Simulation summary

According to r²SCAN, the superlattice extrinsic stacking fault (SESF) on (111) in cubic trinickel silicide (Ni3Si) (space group Pm-3m, No. 221) (same fault vector 1/3[-1-12] applied at two adjacent planes in turn) (remark: rough) has a dilatation normal to the fault plane of 0.00 angstrom. According to LAK on r2SCAN geometries, an In atom (bonded to 5 O and 1 H; to 5 O without the defect; 2.03 Å from the defect) at interstitial H (charge -1; as H on metal; nearest metals In at 1.8 Å, In at 2.0 Å, In at 2.5 Å, In at 3.3 Å and In at 3.7 Å) in amorphous In2O3 (a-In2O3) (remark: such values missed their lab check, which had only other elements; a learned potential made the glass; usually not the lowest form at this charge) has a ¹¹⁵In quadrupole coupling C_Q (eQV_zz/h) of -153 MHz. At the r2SCAN+rVV10 level, layered hexagonal (held flat) AlN with Zn on 16.7% of the cation sites and Ti on 16.7% of the cation sites (stress-free, one quasi-random Al32Zn8Ti8N48 cell) (remark: not checked against measurements) shows an energy relative to the wurtzite-type (B4) structure of 151.2 meV per formula unit. At the r²SCAN level, a Ga atom (bonded to 4 O; to 5 O without the defect; 2.07 Å from the defect) at an O vacancy (charge +2; the missing O was bonded to 3 In and 1 Ga; nearest metals Ga at 2.1 Å, In at 2.4 Å, In at 2.6 Å, Ga at 3.2 Å and In at 3.3 Å) in amorphous oxide of In and Ga in the atomic ratio 2:1 (remark: not checked against measurements; a learned potential made the glass; without the cell's charged background, about 0.2 eV higher per unit of positive charge; with the core hole its sign may differ) shows an initial-state Ga 1s core-level shift (CLS) from the mean Ga binding energy in the defect-free film of 0.25 eV and a defect-induced initial-state shift in the Ga 1s binding energy of the same atom of 0.34 eV. At the LDA on r2SCAN+rVV10 geometries level, bulk layered hexagonal (P63/mmc) AlN (remark: not checked against measurements) shows an E_rel (ref. bulk WZ, P63mc) of 177.8 meV per cation. At the r2SCAN with semicore states level, an O atom (bonded to 1 In, 2 Ga and 1 Zn at 1.92 to 2.17 Å) in amorphous InGaZnO_x (In/Ga/Zn molar ratio 1/3/2) (quenched, defect-free, sample ID 4) (remark: such values missed their lab check; a learned potential made the glass) shows a ¹⁷O C_Q of -3.92 MHz. At the B3LYP-D4/C-PCM level, the transition state in the aqueous oxidation of the Ge-Ge bond of GeH(GeH3)2-GeH3 (a cluster model of germanium) by peracetic acid (3 further explicit waters, etchant at 1 mol/L, one-step oxidation; at this point: 2 Ge-O bonds form, Ge-Ge breaks and O-O breaks) shows a Ge–Ge distance to the leaving group of 2.591 angstrom, an abs(ν_imag) of 510 cm-1, a Ge···O distance for the bond being formed of 2.432 angstrom and a ∠(forming bond, bond to LG) of 57 degrees. According to ωB97M(2)//PBE0-D3(BJ), the gas-phase reaction GeCl(OiPr)3 → Ge(OiPr)3 + Cl has an enthalpy of bond dissociation at 298 K of 414.9 kJ mol⁻¹.